Calculated properties

| Crystal | Symmetry | Method | Remark | B_0 [GPa] |
|---|---|---|---|---|
| rhombohedral Al₂BiLiO₆ | R3, rhombohedral | MACE-MPA-0+D3(BJ) (machine-learned potential) | - | 157 |
| CdIn2SiAs4 | I-42m | DFT (PBEsol) | - | 61 |
| orthorhombic Al₂AsO₈P | Cmmm, orthorhombic | SevenNet-l3i5 (machine-learned potential) | - | 217 |
| trigonal Ag₂LaLiP₂ | P-3m1, trigonal | MACE-MPA-0 (machine-learned potential) | - | 77 |
| monoclinic CdPb₃Se₄ | C2/m, monoclinic | DFT (PBEsol) | - | 56 |
| hexagonal HfOSc₂ | P6₃/mmc, hexagonal | SevenNet-0 (machine-learned potential) | doubtful: it relaxed to a cell whose proportions differ from the given one's by over 8% | 150 |
| cubic Ga₇Hf | Fm-3m, cubic | DFT (PBEsol) | - | 82 |
| triclinic Ba₂Br₅ClInTl | P1, triclinic | DFT (PBEsol) | - | 15 |